Computed values

PBEsol ΔSCF on r²SCAN+rVV10 geometries gives a surface Mo atom (bonded to 10 Mo, and to Si of the adsorbate; 0.1 Å above the adsorbate-free surface's top heavy atom) beside the adsorbed product of the step SiH3(NiPr2) → SiH3* + NiPr2* on bare Mo(110) (coverage 0.89 per nm²) (remark: its lab check passed, but had no case like this; the product may have lower forms) a core-level Mo 3d5/2 binding energy (from the Fermi level, calibrated to one measured line) of 227.65 eV and a core-level Mo 3d5/2 binding-energy shift (relative to the substrate's own line) of -0.24 eV.